Simulation summary

compound & symmetry & case & theory & remark & result \\
\hline
cubic carborundum (SiC) & F$\bar{4}$3m & Zr_Si at the (111) extrinsic stacking fault, charge state 0 & HSE06 on r2SCAN geometries & not checked against measurements & ΔE$_{seg}$ (site adjacent to the fault plane, nearest position, negative = segregation favored) -0.224 eV \\
Pt & Fm-3m & Mg on Pt's site at the intrinsic stacking fault on (111) & RPBE on r2SCAN geometries & not checked against measurements & ΔE$_{seg}$ (site adjacent to the fault plane, nearest position, negative = segregation favored) -0.035 eV; segregation energy at the lowest-energy site near the fault (negative = bound) -0.066 eV \\
cubic elemental rhodium (Rh) & Fm$\bar{3}$m & interstitial nitrogen at an intrinsic stacking fault on the (111) plane & r²SCAN & not checked against measurements & segregation energy for the most stable site in the planar fault, with negative values meaning binding 0.033 eV; segregation energy at the lowest-energy site near the fault (negative = bound) 0.006 eV \\
cubic copper (Cu) & Fm$\bar{3}$m & Cu-site Mn at the (111) ISF & RPBE on r2SCAN geometries & not checked against measurements & ΔE$_{seg}$ (site adjacent to the fault plane, nearest position, negative = segregation favored) -0.003 eV \\
cubic zinc monoselenide (ZnSe) & F$\bar{4}$3m & copper on a zinc site at a coherent twin boundary (CTB) on (111), rotation-type twin, total supercell charge -1 & PBEsol on r2SCAN geometries & not checked against measurements & dopant segregation energy at the site closest to the fault plane, taken from the side of the polar fault with the lower dopant energy, negative values meaning segregation is favored 0.011 eV; dopant segregation energy at the most favorable site near the fault, taken from the side of the polar fault with the lower dopant energy, negative values meaning segregation is favored 0.000 eV \\
cubic titanium(III) nitride (TiN) & Fm$\bar{3}$m & tungsten on a titanium site at a coherent twin boundary on (111) passing through the cation plane & RPBE on r2SCAN geometries & not checked against measurements; the reference site may not be converged & ΔE$_{seg}$ (site adjacent to the fault plane, nearest position, negative = segregation favored) -0.636 eV \\
hexagonal zinc monoxide (ZnO) & P6$_{3}$mc & helium interstitial at the I$_{1}$ intrinsic stacking fault on the (0001) plane, charge state 0 & PBEsol on r2SCAN geometries & not checked against measurements & segregation energy for the most stable site in the planar fault, with negative values meaning binding 0.286 eV; segregation energy at the lowest-energy site near the fault (negative = bound) -0.001 eV \\
cubic elemental ruthenium (Ru) & Fm$\bar{3}$m & Ru-site Sb at the (111) ISF & RPBE on rescaled r2SCAN geometries (VASP) & not checked against measurements; the reference site may not be converged & ΔE$_{seg}$ (site adjacent to the fault plane, nearest position, negative = segregation favored) 0.738 eV; segregation energy at the lowest-energy site near the fault (negative = bound) -0.049 eV \\
cubic gallium mononitride (GaN) & F$\bar{4}$3m & Ga-site Zr at the (111) ISF, charge state +1 & HSE06 on r2SCAN geometries & not checked against measurements & dopant segregation energy at the site closest to the fault plane, taken from the side of the polar fault with the lower dopant energy, negative values meaning segregation is favored -0.035 eV; dopant segregation energy at the most favorable site near the fault, taken from the side of the polar fault with the lower dopant energy, negative values meaning segregation is favored -0.104 eV \\
cubic nickel monoaluminide (NiAl) & Pm$\bar{3}$m & tungsten on a nickel site at an antiphase domain boundary lying on (110), displacement vector 1/2[1$\bar{1}$1], after lateral displacement from the ideal structure & PBEsol on r2SCAN geometries & not checked against measurements & ΔE$_{seg}$ (site adjacent to the fault plane, nearest position, negative = segregation favored) -0.238 eV \\
cubic elemental tantalum (Ta) & Im$\bar{3}$m & beryllium on a tantalum site at a coherent twin boundary (CTB) on (112), laterally displaced from the ideal structure & PBEsol on r2SCAN geometries & not checked against measurements; the reference site may not be converged & ΔE$_{seg}$ (site adjacent to the fault plane, nearest position, negative = segregation favored) -0.108 eV; segregation energy at the lowest-energy site near the fault (negative = bound) -0.185 eV \\
hexagonal aluminium nitride (AlN) & P6$_{3}$mc & As_N at the (11$\bar{2}$0) prismatic stacking fault, R = 1/2[1$\bar{1}$01], q = 0 & PBEsol on r2SCAN geometries & not checked against measurements & ΔE$_{seg}$ (site adjacent to the fault plane, nearest position, negative = segregation favored) -0.811 eV \\